{"formula": "Ni7P4", "sg": "P-6m2", "xc": "r²SCAN", "density of states at the Fermi energy [per eV per atom]": 0.66}
{"formula": "Sn2Pd7Ba3", "sg": "R-3m", "xc": "r²SCAN", "density of states at the Fermi energy [per eV per atom]": 0.38}
{"formula": "Lu2Cs2Sb2S", "sg": "I4/mmm", "xc": "r²SCAN+rVV10", "density of states at the Fermi energy [per eV per atom]": 0.22}
{"formula": "RhNi3Fe", "sg": "P1", "xc": "r²SCAN", "density of states at the Fermi energy [per eV per atom]": 0.82}
{"formula": "Al4Au3RhY2", "sg": "P-4m2", "xc": "r²SCAN", "density of states at the Fermi energy [per eV per atom]": 0.53}
{"formula": "Ru2Nb2Y", "sg": "I4/mmm", "xc": "r²SCAN", "density of states at the Fermi energy [per eV per atom]": 0.61}
{"formula": "RuAuTe4", "sg": "P2/m", "xc": "r²SCAN+rVV10", "density of states at the Fermi energy [per eV per atom]": 0.38}
{"formula": "NpAuGa", "sg": "P63/mmc", "xc": "r²SCAN", "density of states at the Fermi energy [per eV per atom]": 0.72}
{"formula": "Pd5Ga2Sn", "sg": "I4/mcm", "xc": "r²SCAN", "density of states at the Fermi energy [per eV per atom]": 0.34}
{"formula": "Co2CaSiC", "sg": "Cmcm", "xc": "r²SCAN", "density of states at the Fermi energy [per eV per atom]": 0.44}
{"formula": "CuPdScY", "sg": "Amm2", "xc": "r²SCAN", "density of states at the Fermi energy [per eV per atom]": 0.62}
{"formula": "ScPdCuAl", "sg": "F-43m", "xc": "r²SCAN", "density of states at the Fermi energy [per eV per atom]": 0.49}
{"formula": "YbCaAsBr", "sg": "R3m", "xc": "r²SCAN+rVV10", "density of states at the Fermi energy [per eV per atom]": 0.37}
{"formula": "Pd2CuSi4", "sg": "R-3m", "xc": "r²SCAN", "density of states at the Fermi energy [per eV per atom]": 0.31}
{"formula": "HgPd6V", "sg": "P4/mmm", "xc": "r²SCAN", "density of states at the Fermi energy [per eV per atom]": 0.61}
{"formula": "Ca2Au3Al4Ge2", "sg": "Cmmm", "xc": "r²SCAN", "density of states at the Fermi energy [per eV per atom]": 0.30}
{"formula": "SnAg4Mg5", "sg": "P4/mmm", "xc": "r²SCAN", "density of states at the Fermi energy [per eV per atom]": 0.27}
{"formula": "Nb3CsSBr7", "sg": "P21/c", "xc": "r²SCAN+rVV10", "density of states at the Fermi energy [per eV per atom]": 0.19}
{"formula": "Zn3Ni4Nb2", "sg": "P-3m1", "xc": "r²SCAN", "density of states at the Fermi energy [per eV per atom]": 0.72}
{"formula": "Ca2LaRh9", "sg": "R-3m", "xc": "r²SCAN", "density of states at the Fermi energy [per eV per atom]": 0.94}
{"formula": "HfTaGe", "sg": "Pnma", "xc": "r²SCAN", "density of states at the Fermi energy [per eV per atom]": 0.44}
{"formula": "InAg2SrSe4", "sg": "I-42m", "xc": "r²SCAN+rVV10", "density of states at the Fermi energy [per eV per atom]": 0.24}
{"formula": "Rh4AgTe8", "sg": "F-43m", "xc": "r²SCAN+rVV10", "density of states at the Fermi energy [per eV per atom]": 0.57}
{"formula": "La6PSe3S2", "sg": "C2/m", "xc": "r²SCAN+rVV10", "density of states at the Fermi energy [per eV per atom]": 0.48}
{"formula": "Zn2Au4MgLa", "sg": "R-3m", "xc": "r²SCAN", "density of states at the Fermi energy [per eV per atom]": 0.40}
{"formula": "Ga4Mg7La3", "sg": "C2/m", "xc": "r²SCAN", "density of states at the Fermi energy [per eV per atom]": 0.41}
{"formula": "LaAg3Ga3", "sg": "P21/m", "xc": "r²SCAN", "density of states at the Fermi energy [per eV per atom]": 0.37}
{"formula": "Ga4PdMg5", "sg": "P4/mmm", "xc": "r²SCAN", "density of states at the Fermi energy [per eV per atom]": 0.31}
{"formula": "Pt3BaGeSi", "sg": "Cmcm", "xc": "r²SCAN", "density of states at the Fermi energy [per eV per atom]": 0.38}
{"formula": "Au3Ca", "sg": "P63/mmc", "xc": "r²SCAN", "density of states at the Fermi energy [per eV per atom]": 0.34}
{"formula": "Fe5Ir", "sg": "P4/mmm", "xc": "r²SCAN", "density of states at the Fermi energy [per eV per atom]": 0.46}
{"formula": "Zr4C3N", "sg": "Pm-3m", "xc": "r²SCAN", "density of states at the Fermi energy [per eV per atom]": 0.19}